DFT results

Task: estimate the DFT-PBEsol result for monoclinic HfO₂, space group P21/c, doped with barium (3.12% of cation sites) and containing 1.56% compensating oxygen vacancies (film constrained in plane to the (001) net of the polar phase, biaxially strained by +2%, own lowest-energy orientation, alloy modeled by one Hf₃₁BaO₆₃ SQS) (remark: not checked against measurements).
Answer: energy relative to the polar orthorhombic Pca2_1 film -69.7 meV per formula unit

Task: estimate the rev-vdW-DF2 result for CC(O)CHC(C)O adsorbed on Rh(211) precovered with 5.6 O per nm² (1.07 nm² cell) (remark: the layer rearranges into a higher form than its reference, and a lower one may exist; the search may have missed a lower arrangement of the layer).
Answer: shortest C–Rh bond length between adsorbate and surface 1.96 Å, shortest O–Rh bond length between adsorbate and surface 2.07 Å, longest intra-adsorbate C-C bond length 1.51 Å, longest C–O bond in the adsorbed species 1.30 Å and d_C–H of the adsorbed species 1.09 Å

Task: estimate the HSE06-D3(BJ)//r2SCAN+rVV10 result for the reaction LaI* + 2 F* → La vacancy + LaF2I(g) at a top La atom (originally bonded to 9 F) on LaF₃(0001) facet (1.33 nm² supercell) (remark: not checked against measurements).
Answer: ΔE_des of the etch product 6.18 eV

Q: What does r2SCAN with a full core hole give for an O atom (neighbours Zn at 1.91 Å (which has 4 O), Ga at 1.92 Å (5 O), In at 2.13 Å (6 O)) in amorphous InGaZnO4 (cooled at 3 K/ps) (defect-free, quenched sample 2, 1 eV broadening, energy scale calibrated to ZnO's measured peak) (remark: not checked against measurements; a learned potential made the glass)?
A: The O K-edge XAS peak cross-section (1st of 3 peaks) is 1.08 Mb, the peak absorption cross section at the oxygen K edge (2nd peak out of 3) is 0.75 Mb and the σ_peak (O K-edge XAS, peak 3 of 3) is 0.61 Mb.

Task: estimate the RPBE at r2SCAN's lattice result for the carbon-aluminum pair (Cᵢ–Al_Si) in 4H-SiC (4H polytype, charge state +1, point group Cs).
Answer: bond length r(C–C) in the defect center 1.265 Å

Q: What does r2SCAN+rVV10//rev-vdW-DF2 give for O* + HF* → F* + OH* on Ir(111) (remark: not checked against measurements)?
A: The reaction energy with each species adsorbed separately is 0.05 eV.

Task: estimate the PBE0-D3(BJ)//ωB97X-D3(BJ) result for the gas-phase dissociative ionization e⁻ + BMeI → BMe + I⁺ + 2 e⁻ (remark: not checked against measurements).
Answer: 0 K thermochemical limit for the reaction 13.17 eV

Q: What does r2SCAN+rVV10 give for HBr/Ti(0001), clean surface (non-dissociative adsorption, θ = 0.84 nm⁻²) (remark: this method missed its lab check; the slab's magnetism is unchecked; the slab's magnetism is probably much exaggerated; at best metastable, as a reacted form is lower in r2SCAN+rVV10)?
A: The adsorbate binding energy Eb (more negative = stronger binding) is -0.35 eV.